First-principles data

Within DFT (r2SCAN), the recoil ejection of H from the surface of initially bare Si(100), with buckled dimers (p(2×2)), then modified (added H: 13.5 per nm²) (kick along the outward normal to the H atom, which has 1 H-Si bond to the surface and is outermost, 1.18 nm² cell at 0 K) is found to have a pre-recoil H–Si bond distance between the kicked species and the surface of 1.49 angstrom and a pre-recoil Bader charge Q<sub>B</sub> of the H that receives the kick of -0.63 e.